Calculated properties

HSE06 hybrid DFT run on V_O–H complex near the a-HfO₂/a-SiO₂ interface, d_int = 0.8 Å (in a-SiO₂, from interface #1) (remark: one site in one model; includes a wider rearrangement of the stack; this method missed its lab check) finished: transition level above valence band of amorphous HfO2 (+1/-1) = 3.58 eV